Calculated properties

When a surface Zr atom (bonded to 6 O, and to Cl of the adsorbate; 1.5 Å below the adsorbate-free surface's top heavy atom) beside intact adsorbed MoO2Cl2 on surface-hydroxylated m-ZrO2(-111) (4.5 OH_br/nm²) (adsorption density 0.75 nm⁻²) is calculated with HSE06 ΔSCF on r2SCAN+rVV10 geometries (remark: its lab check passed, but had no case like this; its calibration, in a metal, may not carry over; a bond of the surface opens; less sure for a transition metal in a compound), the BE(Zr 3d5/2) relative to E_vac of the surface prior to adsorption (single-line experimental calibration) is 186.25 eV.